wurtzite AlN with Sr on 25% of the cation sites and Ti on 25% of the cation sites, stress-free, one quasi-random Al24Sr12Ti12N48 cell by LDA (remark: the same calculation in r2SCAN+rVV10 missed its lab check) -> electronic dielectric constant in the basal plane 6.33, ε_∞ parallel to c 6.38
bare amorphous InGaZnO4, surface Zn atom (bonded to H and 3 O; 1.7 Å below the adsorbate-free surface's top heavy atom) beside intact adsorbed SiHMe3, coverage 0.86 per nm² by HSE06 ΔSCF on r²SCAN+rVV10 geometries (remark: its lab check passed, but had no case like this; one small patch, and a learned potential made the glass; its calibration, in a metal, may not carry over; at best metastable, as a reacted form is lower) -> Zn 2p3/2 XPS peak position on a binding-energy scale zeroed at the adsorbate-free surface's vacuum level and calibrated with one measured line 1027.81 eV
substitutional F on the O site in amorphous In-Zn-O (In:Zn = 1:1), E_F = E_C, referenced to ½F2 and ½O2, O site with neighbors Zn (1.93 Å), Zn (1.95 Å), In (2.05 Å) and Zn (2.18 Å) in the pristine host by r2SCAN (remark: a learned potential made the glass; not checked against measurements; one site in one model) -> defect formation energy, q = +1 -1.45 eV
amorphous Ta2O5 surface with an OH density of 4.7 nm⁻², reaction O-H* + MoOCl4 → O-MoCl4(OH)*, 1.27 nm² supercell by optB88-vdW//r²SCAN+rVV10 (remark: r2SCAN+rVV10 missed its lab check on barriers; one patch of a glass that a learned potential made; the slab has a lower form) -> E_TS − E(separated reactants) -0.85 eV
the reaction Ti(NH2)Cl3* → Ti(NH)Cl3* + H* on N/Ti-terminated TiN(100) by optB88-vdW//rev-vdW-DF2 (remark: the same calculation in rev-vdW-DF2 missed its lab check) -> forward activation barrier from the adsorbed reactant 1.44 eV
HNMe2 adsorbed on Co(0001), with a full layer of H in fcc hollows, coverage 1.19 per nm², intact by r²SCAN+rVV10 (remark: at best metastable, as a reacted form is lower in r2SCAN+rVV10) -> net Bader charge of the adsorbate 0.10 e, ΔWF on adsorption -1.06 eV, absolute net spin population of the adsorbate from Hirshfeld analysis 0.04 μB
cleavage of CH2NH2* into CH2* and NH2* on IrSi(011) terminated by Si (axis convention b < a < c) by harmonic transition-state theory on rev-vdW-DF2 (remark: this method missed its lab check on barriers) -> log10(k_f/s⁻¹) at 200 °C 6.8, log10(k_f/s⁻¹) at 300 °C 8.0, log10(k_f/s⁻¹) at 400 °C 8.8, log10 of the reverse rate coefficient in s⁻¹ per surface site at 300 °C, for unit coverages of the reacting species 2.3
diamond cubic elemental silicon, Te_Si–Sb_Si pair, charge +1, atom: Sb with 3 Si at 2.55 Å and 1 Te at 3.27 Å, part of the defect by PBEsol ΔSCF on r²SCAN geometries (remark: such values missed their lab check, which had only other elements; one k-point can split like atoms by about 0.3 eV) -> Sb 3d XPS chemical shift vs. Sb on the Si site (q = +1) -0.80 eV
AlMe3 adsorbed on chlorinated α-Al2O3(0001), with 5.1 terminal Cl and 5.1 bridging OH per nm², coverage 0.73 per nm², intact by r²SCAN+rVV10 (remark: at best metastable, as a reacted form is lower in r2SCAN+rVV10) -> shortest interfacial Al-Cl bond, adsorbate Al to substrate Cl 2.64 Å, largest change in Al–C bond distance upon adsorption 0.041 Å
short-circuited SrRuO3/BaTiO3/SrRuO3 (001) capacitor with a tetragonal P4mm film and RuO2-terminated electrodes, abrupt interfaces, cubic-phase perovskite SrRuO3 strained to match a single-domain, BaO-terminated film of 25 cation planes by RPBE on r²SCAN+rVV10 geometries (remark: the same calculation in r2SCAN+rVV10 missed its lab check; sensitive to spin; a band edge is near the Fermi level in r2SCAN+rVV10, so carriers may spill into the film; includes any change in the interface's bonding) -> change in electron Schottky barrier height on polarization reversal (P away from minus toward the electrode) 0.84 eV
beta-trisilicon tetranitride (#176), Ge_N, N site surrounded by 3 Si atoms averaging 1.73 Å away, m_tot(q = +2) = 1 μB, m_tot(q = +1) = 0 μB by HISS (remark: one charge is never the lowest (negative U); such values missed their lab check) -> PL FWHM (0 K, electron capture, initial charge +2) 0.66 eV
CH3C_ads → CH2C_ads + H_ads on silicon-terminated Mo5Si3(110) by harmonic transition-state theory on RPBE//rev-vdW-DF2 -> log10(k_f/s⁻¹) at 200 °C 6.8, log10(k_f/s⁻¹) at 300 °C 7.8, log10(k_f/s⁻¹) at 400 °C 8.4, log10 of the reverse rate coefficient in s⁻¹ per surface site at 300 °C, for unit coverages of the reacting species 8.4
initially bare monoclinic HfO2(-111), after replacing 3.1 O per nm² by 2 Br each, reaction O(surface) + 2 HBr(g) → 2 Br(surface) + H2O(g), 1.31 nm² cell by (RPA+rSE)@PBEsol//r²SCAN+rVV10 (remark: not checked against measurements; rSE may overbind here) -> integral reaction energy at this coverage, averaged from zero coverage -1.72 eV
clean (0001) surface of ruthenium, reaction [C4H7O]* + Ru(tmm)(CO)3 → [C4H7O]Ru(tmm)(CO)2* + CO (Ru(tmm)(CO)3 = tricarbonyl(trimethylenemethane)ruthenium) at a full inhibitor layer of butanal (bound by butanal → C4H7O* + ½ H2; 3.8 per nm²), 1.57 nm² supercell by rev-vdW-DF2//r²SCAN+rVV10 (remark: not checked against measurements) -> adsorbed-product state energy with respect to the isolated reactants -0.01 eV, reaction energy between isolated reactants and isolated products 1.41 eV
Rh2Si (Pnma), (010) surface, axes: 5.5 × 3.9 × 7.4 Å by rev-vdW-DF2 (remark: not checked against measurements) -> surface energy γ 2.30 J/m²
gas-phase dissociation GaCl3(PH3)⁺ (in loosely held pieces) → GaCl2(PH3) + Cl⁺ by ωB97M-V//ωB97X-D3(BJ) (remark: not checked against measurements; DFT may falsely share the charge between the ion's pieces) -> 0 K dissociation energy 7.54 eV